Calculated properties

We ran r²SCAN+rVV10 on anatase TiO<sub>2</sub>:Sr (1 Sr replacing Ti, 1 O vacancy, 16-formula-unit cell) (unstressed, most stable arrangement identified, Pm space group) (remark: not checked against measurements) and found that its min(a, b, c) is 3.757 Å, its second-largest lattice parameter is 3.784 Å, its maximum lattice parameter is 10.022 Å, its formula unit volume V<sub>fu</sub> is 35.63 Å^3 and its greatest distance of any atom from its ideal site is 0.78 Å.

We ran r²SCAN+rVV10 on anatase-phase TiO<sub>2</sub> with 1 Ti replaced by La and 1 O replaced by Cl in a cell of 8 formula units (lowest in energy of the arrangements tried, relaxed to σ<sub>ij</sub> = 0, Cm space group) (remark: not checked against measurements; the anatase cell is partly reconstructed) and found that its min(a, b, c) is 3.740 Å, its second-largest lattice parameter is 4.216 Å, its maximum lattice parameter is 9.897 Å, its formula unit volume V<sub>fu</sub> is 38.91 Å^3 and its greatest distance of any atom from its ideal site is 1.49 Å.